Computed values

Task: estimate the r2SCAN meta-GGA result for an O atom (bonded to 2 In and 1 Ga; 3.92 Å from the defect) at interstitial H (charge +1; as a hydroxyl; nearest metals In at 2.5 Å, In at 2.7 Å, In at 2.9 Å, In at 3.2 Å and In at 3.3 Å) in amorphous In-Ga mixed oxide with a molar In-to-Ga ratio of 3:1 (remark: not checked against measurements; a learned potential made the glass; without the cell's charged background, about 0.2 eV higher per unit of positive charge; with the core hole its sign may differ).
Answer: initial-state oxygen 1s core-electron binding energy minus its mean value in the film without defects 0.01 eV and initial-state O 1s core-level binding energy shift relative to the same atom in the defect-free structure 0.02 eV

Q: What does r²SCAN ΔSCF on r²SCAN+rVV10 geometries give for a C atom (in C4H13N2OZr; bonded to 3 H and N; one of 4 alike) of the adsorbed product of the step O-Zr(NMe2)3* + H2O → O-Zr(NMe2)2(OH)* + HNMe2 (earlier: Zr(NMe2)4 binds at O-H and loses NMe2 as HNMe2) on amorphous InGaZnO4 with 6.9 OH per nm² (coverage 0.86 per nm²) (remark: its lab check passed, but had no case like this; one small patch, and a learned potential made the glass; the surface is metastable, as it has a lower form; the product may have lower forms)?
A: The C 1s binding energy (referenced to the vacuum level of the adsorbate-free surface, calibrated to one measured line) is 290.58 eV.

Q: What does r²SCAN+rVV10 give for one HCl molecule on free-standing monolayer h-BN with a triangular 16-atom hole (ten B and six N) whose 12 rim atoms are replaced by O (at the physisorption energy minimum on the upper face of the relaxed, face-asymmetric defect)?
A: The height of its centre of mass above the sheet's mid-plane is 2.64 Å, the in-plane distance from the molecule's centre of mass to the defect centre is 3.80 Å, the angle between the line from the molecule's Cl to its H and the normal that points away from the sheet is 169 degrees, the charge carried by the molecule according to Bader partitioning is -0.02 e, the minimum molecule–sheet distance d(H_mol–O_sheet) is 2.21 Å and the minimum molecule–sheet distance d(Cl_mol–O_sheet) is 3.27 Å.

Task: estimate the r²SCAN ΔSCF on r²SCAN+rVV10 geometries result for a surface W atom (bonded to H and 10 W, and to 2 C of the adsorbate; 0.1 Å above the adsorbate-free surface's top heavy atom; one of 2 alike) beside the adsorbed product of the step ZnEt* → Zn* + Et* (earlier: ZnEt2 dissociates at its bond to Et) on pristine tungsten (110) substrate (adsorbed at an areal density of 0.88/nm²) (remark: its lab check passed, but had no case like this; the product may have lower forms).
Answer: W 4f7/2 core-level binding energy relative to E$_F$ (calibrated against one experimental peak) 31.36 eV, binding energy offset of the tungsten 4f7/2 photoemission peak from the substrate's own peak -0.03 eV, W 4f7/2 XPS shift due to initial-state effects, measured from the substrate's own peak 0.03 eV and core-hole screening contribution to the W 4f7/2 BE shift relative to the substrate signal -0.06 eV